Calculated properties

- (1 0 1) Y2Au2Sn surface [P42/mnm], 10.7-Å-thick slab: EV93 work function 3.1 eV
- GeTe2 (germanium ditelluride) [I-42d], (1 1 0) surface, 16.4-Å-thick slab: DFT-LDA (remark: doubtful) work function 5.1 eV